Computed values

With DFT (PBEsol), we obtain for the (001) surface of rutile WO2 in P42/mnm (9.3 Å film) a surface energy γ of 1.81 J m⁻².
Calculations on the IrNi2Cu (110) surface in Pmmm (8.4 Å film) with DFT (PBE) (remark: doubtful: it includes the strain energy of another functional's geometry) yield a surface energy γ of 1.84 J m⁻².
With DFT (PBEsol), we obtain for the (010) surface of Ge4Si3C in Cm (9.4 Å film) a surface energy γ of 0.85 J m⁻².
With DFT (r2SCAN), we obtain for the HfNbCrN3 (11-20) surface in P3m1 (9.5 Å film) (remark: doubtful: it includes the strain energy of another functional's geometry) a surface energy γ of 2.45 J m⁻².
Calculations on the ordered Na2S0.5Se0.5 (101) surface in P4/mmm (15.3 Å film) with AM05 yield a surface energy γ of 0.24 J m⁻².
Calculations on the M'-YTaO4 (010) surface (5.4 Å film) with DFT-LDA (remark: doubtful: it includes the strain energy of another functional's geometry) yield a surface energy γ of 0.98 J m⁻².
With MACE-MPA-0 (machine-learned potential), we obtain for the ordered GeS0.5Te0.5 (010) surface in Cm (8.0 Å film) a surface energy γ of 0.15 J m⁻².
With DFT-LDA, we obtain for the orthorhombic NiGe (010) surface in Pnma (6.8 Å film) a surface energy γ of 1.85 J m⁻².
With DFT-LDA, we obtain for the TiAl4 (001) surface in Immm (7.0 Å film) (remark: doubtful: it includes the strain energy of another functional's geometry) a surface energy γ of 1.54 J m⁻².
With SevenNet-0 (machine-learned potential), we obtain for the (11-20) surface of NaCrSe2 in R-3m (5.6 Å film) a surface energy γ of 0.56 J m⁻².
With DFT (PBE), we obtain for the LaMn2Si2 (101) surface in I4/mmm (3.7 Å film) (remark: doubtful: it includes the strain energy of another functional's geometry) a surface energy γ of 1.82 J m⁻².
Calculations on the hcp Ni (0001) surface in P63/mmc (16.1 Å film) with DFT (PBEsol) yield a surface energy γ of 2.24 J m⁻². Experimentally, Ni (Fm-3m) has a mean surface energy of 2.385 J/m² (high temperature, printed temperature unit doubtful).
With SevenNet-l3i5 (machine-learned potential), we obtain for the BaAu2PbO4 (010) surface in C2/m (5.7 Å film) a surface energy γ of 0.35 J m⁻².
Calculations on the RhNiAl2 (110) surface in P4/mmm (6.2 Å film) with SevenNet-l3i5 (machine-learned potential) yield a surface energy γ of 1.59 J m⁻².
Calculations on the VNbN2 (11-20) surface in P3m1 (6.2 Å film) with PET-OMAD-S (machine-learned potential) yield a surface energy γ of 1.47 J m⁻².
With DFT (PBEsol), we obtain for the (110) facet of rutile (TiO2) (6.4 Å film) (remark: doubtful: it includes the strain energy of another functional's geometry) a surface energy γ of 0.41 J m⁻². Experimentally, TiO2 (rutile, P42/mnm) has a mean surface energy of 2.2 J/m² (surface enthalpy).
With DFT (PBE), we obtain for the LiPbOI (010) surface in C2/m (4.1 Å film) a surface energy γ of 0.18 J m⁻².
With SevenNet-l3i5 (machine-learned potential), we obtain for the TaTiO4 (010) surface in Cmmm (10.2 Å film) a surface energy γ of 0.55 J m⁻².
With SevenNet-l3i5 (machine-learned potential), we obtain for the NbMoN2 (11-20) surface in P-6m2 (4.4 Å film) a surface energy γ of 1.30 J m⁻².
With DFT (PBEsol), we obtain for the LiAuSn2 (10-10) surface in P-3m1 (11.3 Å film) a surface energy γ of 0.71 J m⁻².
With DFT-LDA, we obtain for the (010) surface of Pb3Cd2Se5 in C2/m (12.0 Å film) (remark: doubtful: it includes the strain energy of another functional's geometry) a surface energy γ of 0.34 J m⁻².
Calculations on the face-centered cubic Pd (110) surface (11.1 Å film) with DFT (PBE) yield a surface energy γ of 1.67 J m⁻². When Pd (fcc, Fm-3m) is measured, the mean surface energy is 2.1 J/m².
Calculations on the (101) surface of KFe2As2 in I4/mmm (3.6 Å film) with SevenNet-l3i5 (machine-learned potential) yield a surface energy γ of 1.05 J m⁻².
With DFT (PBE), we obtain for the B2 YCu (110) surface (7.3 Å film) (remark: doubtful: it includes the strain energy of another functional's geometry) a surface energy γ of 1.11 J m⁻².